Calculated properties

Q: What does r²SCAN give for an H atom (neighbours Zn at 1.62 Å (which has 3 O), Zn at 1.80 Å (4 O); nearest O at 2.51 and 2.73 Å) at interstitial H (charge -1; as H on metal; nearest metals Zn at 1.6 Å, Zn at 1.8 Å, Zn at 3.0 Å, Zn at 3.0 Å and Zn at 3.2 Å) in Ga-Zn-O in the amorphous phase (Ga:Zn at. ratio 1:5) (remark: such values missed their lab check, which had only other elements; a learned potential made the glass; usually not the lowest form at this charge)?
A: The nuclear quadrupole coupling constant C_Q of ²H is 0.061 MHz and the quadrupole asymmetry parameter η is 0.33.

Task: estimate the r²SCAN result for C trapped at a vacancy of O in IrO2 (P42/mnm) (C next to 3 Ir and 1 O).
Answer: minimum C-Ir distance 1.89 Å, minimum C-O distance 2.43 Å and C offset from the closest perfect-lattice O position (a vacancy) 0.00 Å

Task: estimate the HSE06-D3(BJ)//r2SCAN+rVV10 with a ωB97M-V cluster correction result for the etch step (*GeH)(*Si)2Si(OH) + H2O(g) + H2O(g) → (*Si)2Si(OH)2 + *GeH2 + H2O(g) (H2O breaking the Si-Ge dimer bond, with a second H2O as the proton's relay) on Si0.5Ge0.5(100)-(2×1), with one H on each dimer atom (at the Si that starts bonded to O at 1.66, Si at 2.35, Si at 2.36 and Ge at 2.47 Å, whose 2.47 Å bond breaks, 1.22 nm² cell) (remark: not checked against measurements; one random arrangement of the alloy).
Answer: co-adsorption energy of the two reactant molecules (negative if bound) -0.81 eV, reaction energy from separated reactants to separated products -1.06 eV, E(adsorbed products) − E(separated reactants) -1.34 eV and desorption energy E_des of the volatile product 0.27 eV

Task: estimate the ωB97M-V//ωB97X-D3(BJ) result for the gas-phase ligand exchange NiCp(NO) + AlH3 → NiH(NO) + AlH2Cp (remark: not checked against measurements; spin-contaminated).
Answer: singlet TS enthalpy at 298 K with respect to the isolated reactants (step 1 of 2) -16.4 kJ/mol

Task: estimate the LAK on r2SCAN geometries result for an O atom (bonded to 4 In; 2.50 Å from the defect) at interstitial H (charge -1; as H on metal; nearest metals Zn at 1.8 Å, In at 1.9 Å, In at 2.9 Å, In at 3.3 Å and In at 3.4 Å) in amorphous mixed oxide of indium, gallium and zinc in the atomic proportions 10:1:1 (remark: such values missed their lab check; a learned potential made the glass; the structure isn't a minimum in HSE06; usually not the lowest form at this charge; the sign means little, as η is near 1).
Answer: ¹⁷O quadrupolar coupling constant C_Q 1.92 MHz

Task: estimate the ωB97X-D3(BJ) result for a ligand-transfer intermediate in the gas-phase reaction MoF5 + AlI3 → MoF4I + AlFI2 (doublet, before the old bond breaks but after the new one forms).
Answer: r_Mo–F (bond cleaved in the reaction) 2.10 Å, Mayer bond order of the reaction's scissile Mo–F bond 0.34, r_Al–I (bond cleaved in the reaction) 2.62 Å, Mayer bond order of the reaction's scissile Al–I bond 0.62, separation of the molybdenum and iodine atoms between which the reaction forms a bond 2.78 Å and Mayer bond order of the new Mo–I bond made by the reaction 0.83

Task: estimate the HSE result for Hf replacing Ge in alpha-quartz germanium dioxide (No. 152) (charge +1, spin 1/2, about C1 symmetry, nucleus: Ge with 4 O at 1.72 to 1.74 Å, 4.33 Å from the atom with the most spin) (remark: the isotropic part lacks core polarization).
Answer: a_iso(⁷³Ge) 1.52 MHz and ⁷³Ge dipolar hyperfine constant T (A∥ = a_iso + 2T) -0.04 MHz

Task: estimate the transition-state theory with Eckart tunneling on r2SCAN-D4//ωB97X-D3(BJ) result for the gas-phase protolysis Ti(CH3O)F3 + CH3OH → Ti(CH3O)2F2 + HF (remark: the same calculation in ωB97M-V missed its lab check on rates).
Answer: log10 k at 100 °C (high-pressure limit, k in cm³ molecule⁻¹ s⁻¹) -15.8, log10 k at 200 °C (high-pressure limit, k in cm³ molecule⁻¹ s⁻¹) -15.5, log10 k at 300 °C (high-pressure limit, k in cm³ molecule⁻¹ s⁻¹) -15.2 and log10 k at 400 °C (high-pressure limit, k in cm³ molecule⁻¹ s⁻¹) -15.0

Task: estimate the optB88-vdW//rev-vdW-DF2 result for CH3OH adsorbed on Ru(10-15) precovered with 2.4 Me-amd per nm² (1.69 nm² cell, Me-amd: N,N'-dimethylacetamidinate) (remark: the same calculation in rev-vdW-DF2 missed its lab check on clean surfaces; the clean surface's cell may differ in width).
Answer: change in adsorption energy relative to the clean surface (positive = weaker binding) 0.26 eV

Task: estimate the binary-encounter-Bethe (BEB) theory on G0W0 levels//ωB97X-D3(BJ) result for gaseous AlCl2(SMe) (name: dichloro(methanethiolato)aluminium) (remark: not checked against measurements).
Answer: electron energy at the ionization cross section maximum 66 eV

Task: estimate the r2SCAN+rVV10//rev-vdW-DF2 result for the reaction SiH3CH3* → SiH2CH3* + H* on Si-terminated Mo3Si(110) precovered with 17.0 O per nm² (1.35 nm² cell) (remark: the same calculation in rev-vdW-DF2 missed its lab check on clean surfaces' barriers; the layer has a lower arrangement that the search missed; the surface itself rearranges; counts from the reactant's rearranged layer; the top may be too high, as its layer is in a higher form than the reactant's; the search may have missed a lower arrangement of the layer; may include a further rebuilding of the surface).
Answer: transition-state energy referenced to the vapour-phase reactant 0.46 eV

Q: What does r2SCAN+rVV10 give for In/Gd co-doped zinc-blende AlN (16.7% In and 16.7% Gd, as fractions of cation sites) (relaxed lattice parameters and positions (zero stress), one Al32In8Gd8N48 SQS, no configurational averaging)?
A: The volume per cation is 24.61 Å3.

Task: estimate the DD-RSH-CAM result for Li replacing Ba in rhombohedral barium titanate (No. 160).
Answer: nearest-neighbour distance d_NN of Li (neighbour: O), charge +3 1.95 Å, displacement of Li from the lattice site in charge state +3 0.64 Å, nearest-neighbour distance d_NN of Li (neighbour: O), charge +1 1.99 Å, displacement of Li from the lattice site in charge state +1 0.91 Å, nearest-neighbour distance d_NN of Li (neighbour: O), charge -1 2.01 Å and displacement of Li from the lattice site in charge state -1 0.96 Å

Task: estimate the optB86b-vdW on r2SCAN geometries result for Li migration by the vacancy mechanism in ZrB2 (P6/mmm) (on Zr's site, paired with a vacancy of Zr) (remark: not checked against measurements; may not be converged with the cell's size; a lower, disordered structure isn't counted).
Answer: vacancy–solute binding energy, positive for attraction -0.47 eV

Q: What does r2SCAN+rVV10 give for polar orthorhombic (Pca21) HfO2 with Al on 3.12% of the cation sites and V on 3.12% of the cation sites (no applied stress, one quasirandom Hf30AlVO64 supercell, single-domain homogeneous reversal, Pbcm-mediated, O crossing from one side of the cation planes to the other) (remark: this method missed its lab check; real films switch at far lower fields)?
A: The intrinsic switching field from the maximum slope of the energy path, forward is 15.3 MV/cm and the intrinsic coercive field from the maximum slope of the switching path, backward is 15.9 MV/cm.

Q: What does HSE06 on r2SCAN geometries give for an O atom (bonded to 1 In, 2 Ga and 1 Zn at 1.89 to 2.26 Å) in amorphous mixed oxide of indium, gallium and zinc in the atomic proportions 1:4:1 (quenched structure 4, no defects) (remark: such values missed their lab check; a learned potential made the glass)?
A: The ¹⁷O quadrupolar coupling constant C_Q is 2.82 MHz.

Q: What does transition-state theory on r2SCAN+rVV10 give for the reaction O-Y(MeCp)2* + H2O → O-Y(MeCp)(OH)* + MeCpH (co-reactant's ligand exchange; following O-H* + Y(MeCp)3 → O-Y(MeCp)2* + MeCpH; the grafted Y is bonded to one O and one OH of the surface) on α-cristobalite SiO2(101) surface with 4.9 single silanol groups/nm² (1.63 nm² supercell) (remark: this method missed its lab check on barriers; the products lie above the transition state)?
A: The log10(r/s⁻¹) per free site from the gas at 1 Torr and 300 °C is 4.3, the log10(r/s⁻¹) per free site from the gas at 1 Torr and 400 °C is 4.0, the base-10 log of the elementary-step rate constant, in s⁻¹, from the adsorbed initial state at 100 °C is 2.6, the base-10 log of the elementary-step rate constant, in s⁻¹, from the adsorbed initial state at 200 °C is 4.6, the base-10 log of the elementary-step rate constant, in s⁻¹, from the adsorbed initial state at 300 °C is 5.9 and the base-10 log of the elementary-step rate constant, in s⁻¹, from the adsorbed initial state at 400 °C is 6.8.

Q: What does r2SCAN ΔSCF give for an O atom (neighbours Zn at 2.00 Å (which has 4 O), Zn at 2.03 Å (5 O), In at 2.13 Å (5 O), In at 2.19 Å (5 O)) in In-Zn-O in the amorphous phase (In:Zn at. ratio 1:2) (quenched structure 3, no defects) (remark: not checked against measurements; a learned potential made the glass)?
A: The oxygen 1s core-level binding energy minus its mean value in the film without defects is 0.09 eV.

Task: estimate the HSE06 at r2SCAN's lattice result for a native O interstitial in bixbyite indium oxide (charge -2, C3 symmetry, local vibrational mode: the 2nd highest of 3, mostly of atoms other than the defect's O) (remark: its lab check passed, but had no case like this).
Answer: harmonic mode frequency ω (80-site supercell, Brillouin zone sampled at one point) 691 1/cm

Task: estimate the rev-vdW-DF2 result for an ordered monolayer of the alkyne C8H6 (R-C≡CH → RCC* + ½ H2, R = phenyl) on pristine RuAl(110) (2-molecule cell, 3.99 molecules/nm²) (remark: this kind of calculation missed its lab check; r2SCAN+rVV10's magnetism here may be an artefact; such tilts were far too large).
Answer: average chain tilt angle with respect to the surface normal 20 deg

Q: What does HSE give for C replacing O adjacent to S replacing O in β-gallium oxide (No. 12) (charge +1, spin 1/2, on the O site with 3 Ga at a mean 1.91 Å and the O site with 3 Ga at a mean 1.91 Å, about C1 symmetry, nucleus: S with 1 C at 1.75 Å and 2 Ga at 2.23 to 2.35 Å, part of the defect, 1.75 Å from the atom with the most spin) (remark: this charge is never the stable one)?
A: The ³³S NQCC is -22.3 MHz, the η is 0.32, the local spin population from Voronoi analysis is 0.114 electrons, the site-projected net spin of s character (PAW sphere) is 0.001 electrons, the PAW-sphere p spin population of the atom is 0.048 electrons and the N_d↑ − N_d↓ in the atom's PAW sphere is 0.016 electrons.

Q: What does r²SCAN give for Pd at the Rh Σ3 (112)[1-10] symmetric tilt GB (fcc) (1 solute atom per 0.71 nm²) (remark: not checked against measurements)?
A: The solute energy at the most stable free-surface site on either side of the fracture, relative to substitutional solution in bulk Rh (negative = segregates) is -0.69 eV.

Task: estimate the r²SCAN result for Sn replacing S in Zn4SeS3 (No. 215) (ordered phase of the alloy).
Answer: nearest-neighbour distance d_NN of Sn (neighbour: S), charge +4 2.69 Å, displacement of Sn from the lattice site in charge state +4 1.43 Å, nearest-neighbour distance d_NN of Sn (neighbour: Zn), charge -2 2.44 Å and displacement of Sn from the lattice site in charge state -2 0.02 Å

Task: estimate the HSE result for N_O near the a-Al2O3/a-InGaZnO4 interface (1.8 Å from interface 2 in a-InGaZnO4, coordinated by 2 In and 2 Zn) (remark: one site in one model; one charge is only metastable; the glass itself may hold the carrier; includes a wider rearrangement of the stack; not converged with the cell's size; an unsure charge correction; this method missed its lab check).
Answer: E_t − E_v (+4/+3), a-InGaZnO4 2.70 eV, E_CBM(a-InGaZnO4) − ε(+4/+3) -0.08 eV, E_t − E_v (+4/+3), a-Al2O3 2.59 eV, E_CBM(a-Al2O3) − ε(+4/+3) 2.85 eV, E_t − E_v (+3/+2), a-InGaZnO4 3.21 eV and E_CBM(a-InGaZnO4) − ε(+3/+2) -0.58 eV